double perovskite Ba2HoSbO6, (001) plane strained biaxially by -4.5%; r²SCAN (remark: not the ground state); maximum local spin moment: 3.889 Bohr magnetons; average in-plane stress (tensile positive): -18.24 GPa
Ba2FeTaO6 in Fm-3m, #225; HISS (remark: not the ground state); maximum local spin moment: 4.280 Bohr magnetons
Fe2Bi2O7 in C2/m, #12; rMS-RPBEl; maximum local spin moment: 2.460 Bohr magnetons
BaFeSeO6 in P312, #149; HSE06; maximum local spin moment: 1.914 Bohr magnetons